Calculations on the (110) surface of Mg2La3In (P4/mmm) (8.3 Å film) with DFT (r2SCAN) yield a work function of 3.26 eV.

Calculations on a monoclinic Ag2Te2Se(010) slab (No. 12) (8.2 Å thick layer) with hybrid DFT (HSE06) yield a DOS within ~0.2 eV of E_F of 0.297 states/eV per atom.